First-principles data

Within PBEsol, AuPbAs (P3m1) (remark: without LO-TO splitting) is found to have a top zone-centre optical mode of 175 1/cm. Within PET-MAD-S 1.6 (machine-learned potential), YCuAu₄ (R3m) is found to have a bulk modulus B0 of 118 GPa. VCl2 (C2/m) was studied in LDA (VWN), where its net spin moment equals 0.00 μB per atom. Ba₄BiTe₂I (I4/mmm) was studied in TPSS, where its computed minimum direct band gap equals 0.656 eV. Within BEEF-vdW, AlB2N3 (Imm2) is found to have a volume per atom of 7.4 Å³/atom. Within TM, K₂HfRuO₆ (Fm3̄m) (remark: doubtful) is found to have a volume per atom of 12.7 Å³/atom. Al₂C₃N₆ (R3̄c) was studied in LDA, where its hole effective mass (harmonic mean over directions) equals 1.373 m0. V3Pd2 (I4/mmm) was studied in PBEsol, where its frequency of the lowest Γ-point optical mode (negative values denote imaginary frequencies) equals 103.7 1/cm. MgLa₂Y (P4mm) was studied in LDA (VWN), where its density of states within about 0.2 eV of the Fermi energy equals 1.260 states/eV per atom and its average Fermi velocity equals 2.844 10⁵ m/s. sodium antimonite (C2/c) was studied in optB88-vdW (remark: doubtful: it includes the strain energy of another functional's geometry), where its E_form equals -1.60 eV atom⁻¹. Within PBEsol, HfMn₂Pt₉ (P3̄m1) is found to have a polycrystalline transverse sound velocity of 2.324 km/s and a Debye temperature from elastic constants of 314.1 K. Ga₂In₂BN₅ (Imm2) was studied in TASK, where its electron effective mass m* equals 0.17 m0.